Simulation summary

formula & space group & functional & result \\
\hline
Cd$_3$Zn$_3$O$_2$Te$_4$ & Cm & DFT (r2SCAN) & average nearest-neighbor distance around O (CN = 4) 2.181 Å \\
Ca$_2$In$_4$S$_5$O$_3$ & Cm & DFT (r2SCAN) & average nearest-neighbor distance around O (CN = 4) 2.281 Å; average nearest-neighbor distance around S (CN = 4) 2.643 Å \\
Pt2SO & Fmmm & DFT (r2SCAN) & average nearest-neighbor distance around O (CN = 4) 2.163 Å \\
Mg6SO3Se2 & P1 & hybrid DFT (HSE06) & average nearest-neighbor distance around O (CN = 4) 2.041 Å \\